DFT results

amorphous indium-zinc oxide (1:2 In:Zn), Zn atom (bonded to 4 O; 2.63 Å from the defect) at interstitial H (charge -1; as a hydroxyl; nearest metals Zn at 2.2 Å, Zn at 2.2 Å, Zn at 2.6 Å, In at 2.7 Å and In at 2.9 Å)
functional: r²SCAN
remark: not checked against measurements; a learned potential made the glass; it may ionize in a larger cell; metals trap two of the electrons, and in HSE06 such forms are almost never as stable as charge +1; without the cell's charged background, about 0.2 eV higher per unit of positive charge; with the core hole its sign may differ
initial-state Zn 1s binding-energy shift (relative to its element's mean in the defect-free film): 0.03 eV
initial-state Zn 1s binding-energy shift (relative to the same atom without the defect): 0.18 eV

quartz (SiO2) (space group P3_221), sulfur on the oxygen site next to an interstitial hydrogen atom, net spin moment: 1 μB for charge 0, 0 μB for charge -1, metastable defect configuration for charge -1
functional: HISS
remark: one charge is never the lowest (negative U)
mass-weighted displacement ΔQ between the charge states (0/-1): 4.24 amu^½ Å
largest displacement of an atom between the charge states (0/-1): 0.66 Å